DFT results

Compound; Symmetry; Case; Theory; Remark; Result
clean p(2×2)-reconstructed Si₀.₅Ge₀.₅(100) surface with asymmetric dimers; -; "C atom (in C3H9Si; bonded to 3 H and Si; one of 3 alike) of reacted SiMe3Cl (split into C3H9Si (on Ge) and Cl (on Si)), coverage 0.82 × 10¹⁴ cm⁻²"; PBEsol ΔSCF on r2SCAN+rVV10 geometries; "not checked against measurements; one random arrangement of the alloy; other products may be lower"; core-level C 1s binding-energy shift (relative to C bonded to 3 H and Si in gaseous SiMe3Cl) -1.25 eV
low-cristobalite SiO₂ (101) facet terminated by single silanols at 4.9/nm²; -; "C atom (bonded to H, O and 2 C; one of 3 alike) of intact adsorbed Al(OiPr)3, coverage 0.61 × 10¹⁴ cm⁻²"; r2SCAN ΔSCF on r2SCAN+rVV10 geometries; not checked against measurements; "core-level C 1s binding-energy shift (relative to C bonded to H, O and 2 C in gaseous Al(OiPr)3) -0.37 eV; initial-state part of the C 1s shift (relative to C bonded to H, O and 2 C in gaseous Al(OiPr)3) 0.15 eV; final-state (screening) part of the C 1s shift (relative to C bonded to H, O and 2 C in gaseous Al(OiPr)3) -0.52 eV"
adsorbate-free Cu(111); -; "C atom (in CH3In; bonded to 3 H and In) of reacted InMe3 (split into CH3In (on Cu) and 2 × CH3 (on Cu)), coverage 1.14 × 10¹⁴ cm⁻²"; RPBE ΔSCF on r2SCAN+rVV10 geometries; "not checked against measurements; other products may be lower; the hole is probably overscreened in this small cell; a charge-transfer final state, so the main line may lie higher"; core-level C 1s binding-energy shift (relative to C bonded to 3 H and In in gaseous InMe3, after adding the adsorbate-free surface's work function) -0.71 eV
adsorbate-free Ru(0001); -; "C atom (in C10H24N3W; bonded to N and 3 C; one of 2 alike) of reacted W(NtBu)2(NMe2)2 (split into C10H24N3W (on Ru) and C2H6N (on Ru)), coverage 0.63 × 10¹⁴ cm⁻²"; RPBE ΔSCF on r2SCAN+rVV10 geometries; "not checked against measurements; other products may be lower"; core-level C 1s binding-energy shift (relative to C bonded to N and 3 C in gaseous W(NtBu)2(NMe2)2, after adding the adsorbate-free surface's work function) -0.15 eV
bare α-Al2O3(0001); -; "C atom (bonded to H, N and C; C-N 1.35 Å, C-C 1.40 Å) of intact adsorbed pyrrole, coverage 0.73 per nm²"; HSE06 ΔSCF on r2SCAN+rVV10 geometries; not checked against measurements; core-level C 1s binding-energy shift (relative to C bonded to H, N and C in gaseous pyrrole) 0.26 eV
adsorbate-free Rh(111); -; "C atom (bonded to H and 2 C, and to Rh of the surface; one of 2 alike) of intact adsorbed thiophene, coverage 1.01 × 10¹⁴ cm⁻²"; RPBE ΔSCF on r2SCAN+rVV10 geometries; "not checked against measurements; at best metastable, as a reacted form is lower"; core-level C 1s binding-energy shift (relative to C bonded to H and 2 C in gaseous thiophene, after adding the adsorbate-free surface's work function) -0.87 eV
Si(111) with a full monolayer of Cl, one bound to each top Si atom; -; "C atom (in CH3; bonded to 3 H, and to Si of the surface) of reacted AlMe3 (split into C2H6AlCl (with Cl from the slab, with no bond to the surface) and CH3 (on Si)), coverage 0.87 × 10¹⁴ cm⁻²"; PBEsol ΔSCF on r2SCAN+rVV10 geometries; "not checked against measurements; other products may be lower"; core-level C 1s binding-energy shift (relative to C bonded to 3 H and Al in gaseous AlMe3) -0.38 eV
am-HfO₂ with a surface OH concentration of 6.7 per nm²; -; "C atom (bonded to 3 H and C; one of 4 alike) of intact adsorbed Si(OEt)4, coverage 0.84 × 10¹⁴ cm⁻²"; HSE06 ΔSCF on r2SCAN+rVV10 geometries; "not checked against measurements; one small patch, and a learned potential made the glass; a bond of the surface opens"; core-level C 1s binding-energy shift (relative to C bonded to 3 H and C in gaseous Si(OEt)4) -0.70 eV
adsorbate-free Mo(110); -; C atom (bonded to 3 C, and to Mo of the surface) of intact adsorbed benzaldehyde, coverage 0.89 × 10¹⁴ cm⁻²; PBEsol ΔSCF on r2SCAN+rVV10 geometries; not checked against measurements; core-level C 1s binding-energy shift (relative to C bonded to 3 C in gaseous benzaldehyde, after adding the adsorbate-free surface's work function) -1.46 eV
AlN(10-10), with one NH2 on each top Al and one H on each top N; -; "C atom (in C4H10AlO; bonded to 3 H and Al) of the adsorbed product of the step N-H* + AlMe2(OiPr) → N-AlMe(OiPr)* + CH4, coverage 1.08 per nm²"; r2SCAN ΔSCF on r2SCAN+rVV10 geometries; "not checked against measurements; the product may have lower forms"; "core-level C 1s binding-energy shift (relative to C bonded to 3 H and Al in gaseous AlMe2(OiPr)) -1.68 eV; initial-state part of the C 1s shift (relative to C bonded to 3 H and Al in gaseous AlMe2(OiPr)) -0.38 eV; final-state (screening) part of the C 1s shift (relative to C bonded to 3 H and Al in gaseous AlMe2(OiPr)) -1.30 eV"
bare NiAl(110); -; "C atom (in CH3Cl2Si; bonded to 3 H and Si) of reacted SiMeCl3 (split into CH3Cl2Si (on Ni) and Cl (on Al and Ni)), coverage 1.08 per nm²"; PBEsol ΔSCF on r2SCAN+rVV10 geometries; "not checked against measurements; other products may be lower"; core-level C 1s binding-energy shift (relative to C bonded to 3 H and Si in gaseous SiMeCl3, after adding the adsorbate-free surface's work function) -2.08 eV
model 3 of SiO₂ on polar 4H-SiC surfaces; -; "C atom (bonded to 4 Si at 1.83 to 2.06 Å; 1.8 Å from the defect's centre; 1.1 Å into the 4H-SiC from the interface at the Si face (0001) of 4H-SiC) at a Si dangling bond (backed by three C) (charge +1; 1.0 Å into the 4H-SiC from the interface at the Si face (0001) of 4H-SiC) in a stack"; r2SCAN ΔSCF on HSE06 geometries; "atoms' shifts narrowly missed their lab check; one small model of the interface"; core-level C 1s binding-energy shift (relative to the mean line inside the 4H-SiC without the defect) 1.38 eV
bare RuAl(110); -; "C atom (in C4H11NSi; bonded to 2 H, N and C; one of 2 alike) of reacted SiH3(NEt2) (split into C4H11NSi (on Al and Ru) and 2 × H (on Ru)), coverage 1.00 per nm²"; RPBE ΔSCF on r2SCAN+rVV10 geometries; "not checked against measurements; other products may be lower"; core-level C 1s binding-energy shift (relative to C bonded to 2 H, N and C in gaseous SiH3(NEt2), after adding the adsorbate-free surface's work function) -1.35 eV
adsorbate-free Ir(111); -; C atom (bonded to 2 H and C, and to Ir of the surface) of intact adsorbed AlEt3, coverage 0.98 × 10¹⁴ cm⁻²; PBEsol ΔSCF on r2SCAN+rVV10 geometries; "not checked against measurements; partly dissociated, with a bond stretched by over 18%"; core-level C 1s binding-energy shift (relative to C bonded to 2 H, C and Al in gaseous AlEt3, after adding the adsorbate-free surface's work function) 0.19 eV
β-Si3N4; P63/m; C on N's site next to interstitial H, charge 0, on the N site with 3 Si at 1.73 to 1.74 Å, atom: C with 1 H at 1.11 Å and 3 Si at 1.82 Å, part of the defect; r2SCAN ΔSCF; such values missed their lab check; "core-level C 1s binding-energy shift (relative to C on Si's site at charge 0) -6.29 eV; initial-state part of the C 1s shift (relative to C on Si's site at charge 0) -6.40 eV; final-state (screening) part of the C 1s shift (relative to C on Si's site at charge 0) 0.11 eV"
clean Ge(100)-p(2×2) surface with asymmetric dimers; -; "C atom (in C3H9Si; bonded to 3 H and Si; one of 3 alike) of the adsorbed product of the step SiMe3(NMe2) → SiMe3* + NMe2*, coverage 0.78 × 10¹⁴ cm⁻²"; PBEsol ΔSCF on r2SCAN+rVV10 geometries; "not checked against measurements; the product may have lower forms"; core-level C 1s binding-energy shift (relative to C bonded to 3 H and Si in gaseous SiMe3(NMe2)) -1.03 eV
(-111)-oriented monoclinic ZrO₂ after surface hydroxylation (4.5 × 10¹⁴ OH/cm² in bridging sites); -; "C atom (in C2F3O2; bonded to 2 O and C) of reacted CF3COOH (split into C2F3O2 (on Zr) and H (on O)), coverage 0.75 × 10¹⁴ cm⁻²"; r2SCAN ΔSCF on r2SCAN+rVV10 geometries; "not checked against measurements; other products may be lower; less sure, as electrons probably drifted into a level that the hole pulls down"; "core-level C 1s binding-energy shift (relative to C bonded to 2 O and C in gaseous CF3COOH) -2.46 eV; final-state (screening) part of the C 1s shift (relative to C bonded to 2 O and C in gaseous CF3COOH) -1.93 eV"
adsorbate-free Co(0001); -; "C atom (in C4H10Ga; bonded to 2 H, C and Ga; one of 2 alike) of reacted GaEt3 (split into C4H10Ga (on Co) and C2H5 (on Co)), coverage 1.19 × 10¹⁴ cm⁻²"; RPBE ΔSCF on r2SCAN+rVV10 geometries; "not checked against measurements; other products may be lower"; core-level C 1s binding-energy shift (relative to C bonded to 2 H, C and Ga in gaseous GaEt3, after adding the adsorbate-free surface's work function) -1.41 eV
hydroxyl-terminated wurtzite ZnO(0001) with bridging OH at a surface density of 5.6 nm⁻²; -; "C atom (in C2H6In; bonded to 3 H and In; one of 2 alike) of the adsorbed product of the step O-H* + InMe3 → O-InMe2* + CH4, coverage 0.92 × 10¹⁴ cm⁻²"; HSE06 ΔSCF on r2SCAN+rVV10 geometries; "not checked against measurements; the slab has an unscreened polarization field; the product may have lower forms"; core-level C 1s binding-energy shift (relative to C bonded to 3 H and In in gaseous InMe3) -2.22 eV
am-InGaZnO₄ with a surface OH concentration of 6.9 per nm²; -; "C atom (in C2H7InNO; bonded to 3 H and N; one of 2 alike) of the adsorbed product of the step O-In(NMe2)2* + H2O → O-In(NMe2)(OH)* + HNMe2 (earlier: In(NMe2)3 monomer binds at O-H and loses NMe2 as HNMe2), coverage 0.86 × 10¹⁴ cm⁻²"; r2SCAN ΔSCF on r2SCAN+rVV10 geometries; "not checked against measurements; one small patch, and a learned potential made the glass; the surface is metastable, as it has a lower form; the product may have lower forms"; "core-level C 1s binding-energy shift (relative to C bonded to 3 H and N in gaseous In(NMe2)3) -0.19 eV; initial-state part of the C 1s shift (relative to C bonded to 3 H and N in gaseous In(NMe2)3) 0.68 eV; final-state (screening) part of the C 1s shift (relative to C bonded to 3 H and N in gaseous In(NMe2)3) -0.87 eV"
clean C54 TiSi₂(001) surface; -; "C atom (bonded to 2 H and 2 C; one of 2 alike) of intact adsorbed BuSH, coverage 0.64 × 10¹⁴ cm⁻²"; PBEsol ΔSCF on r2SCAN+rVV10 geometries; "not checked against measurements; the thin slab distorts; the surface is metastable, as it has a lower form; the hole is probably overscreened in this small cell"; core-level C 1s binding-energy shift (relative to C bonded to 2 H and 2 C in gaseous BuSH, 1.52 and 1.53 Å from its heavy neighbours, after adding the adsorbate-free surface's work function) -1.14 eV